Simulation summary

Within r2SCAN+SOC, holes in Ge1 O6 Te2 [P2₁/c] is found to have a S (300 K, doping 1e+18 cm⁻³) of 661 μV/K, a S (300 K, doping 1e+19 cm⁻³) of 463 μV/K, a S (300 K, doping 1e+20 cm⁻³) of 268 μV/K and a S (300 K, doping 1e+21 cm⁻³) of 104 μV/K.
Bi6 O19 Sr4 [I23] was studied in r²SCAN, where its maximum phonon frequency equals 668 cm⁻¹, its mean phonon frequency equals 306 cm⁻¹, its Debye temperature from the mean lattice vibrational frequency equals 586 K, its widest gap in the phonon density of states equals 26 cm⁻¹, its zero-point vibrational energy (ZPVE) equals 56.8 meV/atom and its constant-volume specific heat (Cv, 298 K) equals 0.306 kJ/(kg K).